When tetragonal Nb4MoFeB2 in I4/mcm is calculated with r2SCAN meta-GGA, the formation energy is -0.38 eV/atom.
We ran RPBE on monoclinic Ra(N3)2 in C2/c (compare: mixture) and found that its volume in RPBE is 21.26 Å³ per atom and its formation energy in RPBE is -0.003 eV per atom.
We ran HSE06 hybrid DFT on C4H2S4 in P1 and found that its theoretical band gap is 1.07 eV.
When trigonal CaMg3Zn2P4 in P-3m1 is calculated with an optimally tuned hybrid with spin-orbit coupling, the theoretical band gap is 2.02 eV.
We ran r2SCAN+U on monoclinic NiF3 in P21/c and found that its volume is 11.0 Å³/atom.
We ran r2SCAN+rVV10 on triclinic RbPdAuCl4 in P-1 and found that its volume is 26.8 Å³/atom.
We ran r2SCAN+U on monoclinic CoZrI4Br2 in C2/m and found that its formation energy is -0.92 eV/atom.
We ran r2SCAN meta-GGA on hexagonal Ta2NiC in P63/mmc and found that its formation energy is -0.38 eV/atom.